First-principles data

Compound & Case & Functional & Remark & Oxygen-17 quadrupolar coupling C_Q [MHz] \\
\hline
a-In-Ga-O (cation ratio In:Ga = 1:2) & O atom (bonded to 1 In and 2 Ga; 3.86 Å from the defect) at interstitial H (charge +1; as a hydroxyl; nearest metals Ga at 2.5 Å, In at 2.9 Å, In at 2.9 Å, Ga at 3.0 Å and Ga at 3.2 Å) & LAK on r2SCAN geometries & such values missed their lab check; a learned potential made the glass; the structure isn't a minimum in HSE06 & 4.00 \\